First-principles data

monoclinic ordered GeS0.2Se0.2Te0.6 in Cm, -2% equibiaxial strain in (001) | GGA-PBEsol | frequency of the lowest Γ-point optical mode (negative values denote imaginary frequencies): 45.92 1/cm
Rb2PdTe2 in Immm | GGA-PBEsol (remark: doubtful) | mean electronic dielectric constant ε_∞: 7.580 | isotropically averaged refractive index n(λ → ∞): 2.753